{"compound": "ordered In0.8Al0.2P0.8As0.2", "space_group": "No. 119", "method": "DFT-PBEsol", "single-crystal elastic constant C13 [GPa]": 53.58, "single-crystal elastic constant C33 [GPa]": 95.15, "single-crystal elastic constant C44 [GPa]": 43.19, "ν_VRH": 0.291, "hardness (Vickers, empirical estimate) [GPa]": 4.983, "isotropic aggregate VP [km/s]": 4.945}
{"compound": "Li2S", "space_group": "No. 62", "system": "-1.5% (100) biaxial strain, out-of-plane dimension fixed", "method": "DD-r²SCANH", "calculated VBM–CBM gap [eV]": 5.95}
{"compound": "BaBrClH", "space_group": "No. 6", "system": "(001) biaxial strain, ε = -0.5%", "method": "WC", "calculated VBM–CBM gap [eV]": 5.03}
{"compound": "LaAgMg3In2", "space_group": "P-4m2", "method": "PET-OMAD-S (machine-learned potential)", "bulk modulus K [GPa]": 49}